Calculated properties

- HfZrCo$_{2}$Ni$_{2}$Zn$_{2}$ in P$\bar{4}$m2: MS-B86bl (remark: doubtful: it includes the strain energy of another functional's geometry) ZrCoNiZn–HfCoNiZn mixing energy (F$\bar{4}$3m endmembers as reference) 0.673 meV atom⁻¹